Calculated properties

| compound | symmetry | system | theory | remark | result |
|---|---|---|---|---|---|
| V2PdCu | P4/mmm | - | PET-OMat-S (machine-learned potential) | - | bulk modulus 179 GPa |
| chrome carbide | Cmcm | [010] axis strained uniaxially by +2.4% | HLE17 | - | density of states within about 0.2 eV of the Fermi level 0.842 states/eV per atom |
| GaBAs2 | Pmc2_1 | - | r2SCAN meta-GGA | - | volume 17.9 Å³/atom |
| GdCoC2 | Cc | - | SevenNet-l3i5 (machine-learned potential) | - | bulk modulus 156 GPa |
| BaLaMn2S5 | P4/mmm | - | HSE12s | - | magnetic moment 1.00 μB/atom |
| SrVFeP2 | I-4m2 | - | HSE06 hybrid DFT | doubtful: it includes the strain energy of another functional's geometry | formation energy -0.95 eV/atom |
| Zn4O3S | I-42m | +0.8% uniaxial strain along [110] | HSE06 hybrid DFT | - | volume 13.7 Å³/atom |
| LaSnO2Br | I4mm | - | r2SCAN meta-GGA | - | volume 21.1 Å³/atom |
| GeH3BCl5NSi | P2_1/m | pressurized to 3 GPa | HSE12 | - | calculated band gap 6.41 eV |
| La2Pd5PtSi | Cm | on the lattice of Y2Pd5PtSi | r2SCAN meta-GGA | - | density of states within about 0.2 eV of the Fermi level 0.354 states/eV per atom |
| Co6BSnPb | P4_2/mmc | - | DFT (PBEsol) | - | density 10.78 g/cm³; mean distance to the nearest neighbour 2.109 Å; lattice constant a 5.322 Å; lattice constant c 7.512 Å |
| PdTl2F6 | P-3m1 | - | BEEF-vdW | - | lowest optical phonon at the zone centre (negative if imaginary) 27.04 cm⁻¹ |
| carbon diselenide | Pnma | - | r²SCAN+D3(BJ) | - | volume 29.2 Å³/atom |
| V2Re7 | P-3m1 | - | rSCAN | - | density of states within about 0.2 eV of the Fermi level 0.769 states/eV per atom |
| chromium monosilicide | P2_13 | (110) in-plane biaxial strain of +3%, no out-of-plane cell relaxation | r2SCAN meta-GGA | doubtful: the average over energy may be far from the value at the Fermi level itself, and can even change the other way | density of states within about 0.2 eV of the Fermi level 1.052 states/eV per atom |
| Rb2CsNbO4 | Ama2 | - | DFT (PBEsol) | - | electron effective mass 0.55 m_e |
| ordered Cd0.5Mg0.5S | I-42d | - | SCAN+rVV10 | - | volume 23.6 Å³/atom |
| Mg2CuScS4 | I-42m | - | r2SCAN meta-GGA | - | density 2.718 g/cm³; mean distance to the nearest neighbour 2.381 Å; lattice constant a 5.549 Å; lattice constant c 11.32 Å; mean distance from the Sc site to its 4 nearest neighbours 2.457 Å |
| Ta2MoO8 | Cmm2 | +4.5% shear strain between [010] and [001] | DFT (PBEsol) | doubtful: the cells may differ in a second way, such as a distortion that only some of them made, so their differences needn't come from the stated change | hole mass (harmonic mean over directions) 2.520 m_e; energy relative to the unstrained cell 4.607 meV/atom |
| CoIrPt4Al8 | C2/m | (010) in-plane biaxial strain of -2.4% | DFT (PBEsol) | - | density of states within about 0.4 eV of the Fermi level 0.192 states/eV per atom; energy relative to the unstrained cell 18.52 meV/atom; mean in-plane stress, positive in tension -8.746 GPa |
| CuHfF6 | R-3 | - | HSE06 hybrid DFT | - | largest spin moment on one atom 0.892 μB |
| Pb5Sn2Se2Te5 | R3m | pressurized to 3 GPa | DFT (PBEsol) | - | volume 29.6 Å³/atom |
| tin disulfide | Fd-3m | pressurized to 1 GPa | MN15-L | - | hole mass (harmonic mean over directions) 0.862 m_e |
| VCu3 | P63/mmc | - | PET-OMat-S (machine-learned potential) | not the ground state | lowest optical phonon at the zone centre (negative if imaginary) 97.08 cm⁻¹ |